Simulation summary

[r2SCAN+rVV10 and r2SCAN] NbO5Se [P1] (remark: signs depend on the cell's orientation): piezoelectric tensor component e31 = 0.37 C m⁻², piezoelectric tensor component e32 = -0.14 C m⁻², piezoelectric tensor component e33 = 1.68 C m⁻², piezoelectric tensor component e34 = 0.61 C m⁻², piezoelectric tensor component e35 = 0.91 C m⁻², piezoelectric tensor component e36 = 0.37 C m⁻²
[r²SCAN] Ge2LuNi2 [I4/mmm]: bulk resistivity at room temperature = 23.0 uOhm cm